Calculated properties

Calculations on a neutral Th vacancy in ThS2 (space group Fm-3m) (48-atom cell, S-rich) with DFT-PBEsol yield a defect formation energy of 4.76 eV.
Calculations on a neutral missing calcium atom in BiCa$_{2}$Na$_{3}$O$_{6}$ (space group Fddd) (24 atoms per supercell, pure elements as reference) with PET-OMat-S (machine-learned potential) yield a defect formation energy of 8.96 eV.
Calculations on a neutral missing tellurium atom in Mo$_{2}$SSe$_{2}$Te (space group Pmn2$_{1}$) (24 atoms per supercell, pure elements as reference) with PET-OMAD-S (machine-learned potential) (remark: doubtful: it includes the strain energy of another functional's geometry) yield a defect formation energy of 2.32 eV.
With r²SCAN-L, we obtain for neutral gallium on the thallium site in GaTl$_{2}$LiF$_{6}$ (space group P$\bar{3}$m1) (30 atoms per supercell, pure elements as reference) (remark: doubtful: it includes the strain energy of another functional's geometry) a defect formation energy of 1.03 eV.
Calculations on a neutral missing copper atom in haydeeite (MgH$_{6}$Cu$_{3}$O$_{6}$Cl$_{2}$) (36 atoms per supercell, pure elements as reference) with WC (remark: doubtful: it includes the strain energy of another functional's geometry) yield a defect formation energy of 2.30 eV.
With r²SCAN+rVV10, we obtain for a neutral Ag-on-Au antisite (site 7 of 7) in Au13Ag3 (space group Amm2) (32-atom cell, Au-rich) (remark: doubtful: it includes the strain energy of another functional's geometry) a defect formation energy of 0.08 eV.
With DFT (LDA), we obtain for a neutral Zn vacancy in La3ZnO (space group Imma) (30-atom cell, from the pure elements) (remark: doubtful: it includes the strain energy of another functional's geometry) a defect formation energy of 1.87 eV.
Calculations on a neutral Al vacancy (11-fold site) in Ir2CoAl4 (space group R-3m) (28-atom cell, from the pure elements) with DFT-HSE06 (remark: doubtful: it includes the strain energy of another functional's geometry) yield a defect formation energy of 3.91 eV.